Calculated properties

As measured, In (I4/mmm) has a mean surface energy of 0.63 J/m² (generally measured just below the melting point). A (1 1 0) slab of body-centered tetragonal In (14.6 Å slab) was studied in MACE-MPA-0 (machine-learned potential) (remark: doubtful), where its surface energy equals 0.36 J/m2. Within DFT-LDA, the (010) surface of Nb2VSn in Ama2 (3.7 Å film) (remark: doubtful: it includes the strain energy of another functional's geometry) is found to have a surface energy of 2.38 J/m2. A (0 0 1) slab of NbNiO₄ in P2/c (9.9 Å slab) was studied in optB88-vdW (remark: doubtful: it includes the strain energy of another functional's geometry), where its surface energy equals 1.29 J/m2. Within DFT-LDA, a (0 0 1) slab of Sn₄Ni₃ in C2/m (5.1 Å slab) (remark: doubtful: it includes the strain energy of another functional's geometry) is found to have a surface energy of 1.07 J/m2. Within WC, a (11-20) slab of AuPt in P-6m2 (8.3 Å slab) (remark: doubtful: it includes the strain energy of another functional's geometry) is found to have a surface energy of 1.79 J/m2. Within MACE-MPA-0 (machine-learned potential), the (001) surface of alpha-cristobalite-like CO2 in P41212 (7.1 Å film) is found to have a surface energy of -0.45 J/m2. Within MACE-MPA-0 (machine-learned potential), a (11-20) slab of AlCuNi in P3m1 (6.6 Å slab) is found to have a surface energy of 1.47 J/m2. Within r2SCAN meta-GGA, a (10-10) slab of Ti₂CN in R-3m (4.3 Å slab) (remark: doubtful: it includes the strain energy of another functional's geometry) is found to have a surface energy of 4.07 J/m2.